Computed values

With the study of a defect in DD-RSH-CAM (on r²SCAN's structures), we obtain for O vacancy in cubic Sc2O3 (Ia-3) a DD-RSH-CAM depth of the anion-vacancy donor level below the CBM of 2.20 eV, an E_A − E_VBM of the defect (DD-RSH-CAM) of 6.47 eV and a depth of the deepest CTL from the closest band edge (DD-RSH-CAM functional) of 3.04 eV.